Simulation summary

[transition-state theory on r2SCAN+rVV10] HfO2 (amorphous, 6.7 surface F per nm²), reaction F* + Hf(NMe2)4 → NMe2* + HfF(NMe2)3 (Hf(NMe2)4 = tetrakis(dimethylamido)hafnium), 1.19 nm² supercell, gas pressure 10 Pa (remark: this method missed its lab check on sticking probabilities; crowded by its periodic images; one patch of a glass that a learned potential made; the slab has a lower form): Arrhenius activation energy of the reaction from the adsorbed state (250 °C) = 0.51 eV, log10 of the prefactor of the reaction from the adsorbed state in s⁻¹ (250 °C) = 12.4, log10 of the rate constant of the reaction from the adsorbed state in s⁻¹ (250 °C) = 7.5, log10 of the reverse rate constant in s⁻¹ (250 °C) = 10.1, log10 of the forward rate per site in s⁻¹, ignoring the reverse reaction (250 °C) = 4.1